First-principles data

CaF2 in Fm-3m (+2.4% biaxial strain in the (001) plane, other dimensions held) was studied in rev-vdW-DF2, where its E_strain equals 9.577 meV per atom and its mean in-plane stress (negative in compression) equals 4.367 GPa.
Ti3Zn in Pmm2 (+1.5% biaxial strain in the (001) plane, other dimensions held) was studied in PET-OMat-S (machine-learned potential), where its E_strain equals 5.155 meV per atom and its mean in-plane stress (negative in compression) equals 3.229 GPa.
Nb2CN in R-3m (+0.5% biaxial strain in the (10-10) plane) was studied in SevenNet-0 (machine-learned potential), where its E_strain equals 0.674 meV per atom and its mean in-plane stress (negative in compression) equals 1.914 GPa.
YSc2AlN4 in C2 (-0.75% biaxial strain in the (100) plane) was studied in PBEsol, where its E_strain equals 1.996 meV per atom and its mean in-plane stress (negative in compression) equals -3.593 GPa.
Sc7AlN8 in C2/m (+0.5% uniaxial strain along [010]) was studied in PBEsol, where its E_strain equals 0.345 meV per atom and its tension-positive uniaxial stress equals 1.992 GPa.
Hf2Ta5C7 in I4/mmm (+3% uniaxial strain along [110], other dimensions held) was studied in SevenNet-0 (machine-learned potential), where its E_strain equals 17.95 meV per atom and its tension-positive uniaxial stress equals 15.88 GPa.
Within PET-OMAD-S (machine-learned potential), Cu2InGaO4 in C2/m (-1% uniaxial strain along [001]) is found to have an E_strain of 0.579 meV per atom and a tension-positive uniaxial stress of -1.566 GPa.
cristobalite-type BAsO4 in I-4 (+0.75% biaxial strain in the (110) plane) was studied in PET-OMat-S (machine-learned potential), where its E_strain equals 0.511 meV per atom and its mean in-plane stress (negative in compression) equals 0.899 GPa.
Sn3Si7 in R3m (-2% biaxial strain in the (0001) plane) was studied in PET-OMAD-S (machine-learned potential), where its E_strain equals 8.468 meV per atom and its mean in-plane stress (negative in compression) equals -2.892 GPa.
InGaNSb in Pmc2_1 (+1% uniaxial strain along [001]) was studied in PET-OMAD-S (machine-learned potential), where its E_strain equals 0.747 meV per atom and its tension-positive uniaxial stress equals 1.154 GPa.
PbSiGe2 in P-4m2 (-0.5% uniaxial strain along [110]) was studied in PET-MAD-S 1.6 (machine-learned potential), where its E_strain equals 0.139 meV per atom and its tension-positive uniaxial stress equals -0.311 GPa.
NbMo5N6 in C2/m (+3% uniaxial strain along [001]) was studied in PET-OMat-S (machine-learned potential), where its E_strain equals 16.40 meV per atom and its tension-positive uniaxial stress equals 16.74 GPa.
Ti2MoPtSi4 in Pm (+1% biaxial strain in the (001) plane) was studied in PET-OMAD-S (machine-learned potential), where its E_strain equals 2.728 meV per atom and its mean in-plane stress (negative in compression) equals 3.115 GPa.
CuPt-ordered InGaSb2 in R3m (-2.4% biaxial strain in the (0001) plane) was studied in PBE+D3(BJ), where its E_strain equals 11.21 meV per atom and its mean in-plane stress (negative in compression) equals -2.400 GPa.
Sn4S7Se in R3m (-0.75% uniaxial strain along [1-100]) was studied in PET-MAD-S 1.6 (machine-learned potential), where its E_strain equals 0.283 meV per atom and its tension-positive uniaxial stress equals -0.522 GPa.
WMoSe2Te2 in P-6m2 (+1.2% biaxial strain in the (0001) plane) was studied in PBE (remark: doubtful: it includes the strain energy of another functional's geometry), where its E_strain equals -12.93 meV per atom.